| Formula | Symmetry | Case | Method | Remark | Result | lab value |
|---|---|---|---|---|---|---|
| monoclinic Sr<sub>2</sub>Bi<sub>2</sub>O<sub>2</sub>Se<sub>3</sub> | C2/m | +3% equibiaxial strain in (001) | HSE | - | longest center-to-vertex distance in the Sr coordination polyhedron 2.499 Å; strain along the (001) plane normal -1.675 % | - |
| triclinic C<sub>6</sub>H<sub>4</sub>ClN<sub>3</sub> | P-1 | under 0.5 GPa pressure | HSE06+D3(BJ) | - | theoretical lowest direct band-gap energy E<sub>dir</sub> 3.709 eV; hole eff. mass (directional harmonic avg.) 3.770 m_0 | - |
| LiAuCl2 | R-3m | - | HSE | - | theoretical energy gap 4.24 eV | - |
| LiAuAl2Se4 | I-42m | - | HSE03 | doubtful | hole eff. mass (directional harmonic avg.) 0.836 m_0 | - |
| Mn2GeAl | P4/mmm | - | GGA-PBEsol | - | E<sub>f</sub> -0.14 eV per atom | - |
| In4B2Sb3As3 | P-4m2 | - | PET-MAD-S 1.6 (machine-learned potential) | - | second-order elastic constant C<sub>44</sub> 35.29 GPa; Poisson's ratio (Voigt–Reuss–Hill average) 0.304; Vickers hardness (empirical model) 4.277 GPa; longitudinal wave velocity of the polycrystalline aggregate 4.162 km/s; aggregate shear-wave velocity V<sub>S</sub> 2.210 km/s; Debye characteristic temperature from elastic data 249.6 K | - |
| orthorhombic La<sub>2</sub>PtCuAl<sub>4</sub> | Amm2 | - | GGA-PBEsol | - | Debye characteristic temperature from elastic data 309.4 K | - |
| half-Heusler HfPtPb | F-43m | - | DFT-LDA | - | theoretical lowest direct band-gap energy E<sub>dir</sub> 1.154 eV | - |
| trigonal Ba<sub>3</sub>ScMn<sub>2</sub>O<sub>9</sub> | P-3m1 | - | GGA-PBEsol | not the ground state | net magnetic moment μ 0.33 μB per atom | - |
| monoclinic YAlCl<sub>6</sub> | C2 | +2% equibiaxial strain in (001) | PET-OMat-S+D3(BJ) (machine-learned potential) | - | strain energy 3.947 meV/atom; mean in-plane stress σ<sub>∥</sub> (positive = tensile) 1.183 GPa | - |
| orthorhombic Bi<sub>2</sub>TeO<sub>6</sub> | Cmce | uniaxial [010] strain of +1% | DD-r2SCANH | - | theoretical energy gap 3.21 eV | - |
| rhombohedral TlGaSeTe | R3m | - | rVV10 | - | E<sub>f</sub> -0.21 eV per atom | - |
| wolframite-type MgWO4 | P2/c | - | r2SCAN+rVV10 | - | theoretical energy gap 3.59 eV | band gap = 4.06 eV (wolframite, direct, optical absorption) |
| CrAlF6 | P4/mmm | P4/mmm order with 33% unlike pairs | DFT-LDA | doubtful: it includes the strain energy of another functional's geometry | energy relative to the Fm-3m ordering 17.32 meV/atom | - |
| rhombohedral CaPdCl<sub>6</sub> | R-3m | - | PET-OMat-S+D3(BJ) (machine-learned potential) | - | E<sub>f</sub> -1.37 eV per atom | - |
| trigonal KMgBiI<sub>6</sub> | P312 | - | HSE | - | atomic volume 45.3 Å³ per atom | - |
| Ca2ZnSeO6 | R-3 | - | DD-RSH-CAM | - | theoretical energy gap 4.33 eV | - |
| monoclinic SrTi<sub>3</sub>O<sub>7</sub> | P2<sub>1</sub>/m | uniaxial [100] strain of -2% | GW (G₀W₀@HSE06) | - | theoretical lowest direct band-gap energy E<sub>dir</sub> 5.074 eV | - |
| L12 VPt<sub>3</sub> | - | +1% equibiaxial strain in (001) | r²SCAN | doubtful | Fermi-surface average of v<sub>F</sub> 2.922 10⁵ m/s | - |
| cubic potassium tantalate | - | - | r2SCAN-L | doubtful | hole eff. mass (directional harmonic avg.) 1.557 m_0 | - |
| rhombohedral KBe<sub>2</sub>BO<sub>3</sub>Br<sub>2</sub> | R32 | - | GGA-PBEsol | - | atomic volume 17.7 Å³ per atom | - |
| monoclinic Si<sub>2</sub>HCl<sub>5</sub> | P2<sub>1</sub>/c | under 1 GPa pressure | r2SCAN+D3(BJ)-ATM | - | average electron effective mass 2.18 m_0 | - |
| HfTi3Se8 | C2/m | +1.5% biaxial strain in the (001) plane, other dimensions held | r²SCAN | - | mean nearest-neighbor separation 2.535 Å; minimum distance from Se to its nearest neighbors 2.524 Å; longest center-to-vertex distance in the Se coordination polyhedron 2.707 Å | - |
| orthorhombic SrCaTiO<sub>4</sub> | Cmcm | - | rigid-ion Morse (force field) | - | atomic volume 13.1 Å³ per atom | - |